Simulation summary

With r2SCAN+rVV10, we obtain for Sc3AlO (scandium aluminum oxide) (space group Pm-3m) a highest Sc-45 NQR transition frequency of 2.62 MHz.

With r2SCAN+rVV10, we obtain for Sc2O (space group Pn-3m) a highest Sc-45 NQR transition frequency of 12.10 MHz.